{"compound": "Ti4NbC3N2", "space_group": "#166", "system": "compare: mixture", "method": "BEEF-vdW", "formation energy in BEEF-vdW [eV per atom]": -1.111, "spread of the formation energy over BEEF-vdW's ensemble [eV per atom]": 0.182, "spread of the energy above the mixture of its competing phases [meV per atom]": 6, "share of the ensemble in which it lies below the mixture of its competing phases [%]": 5}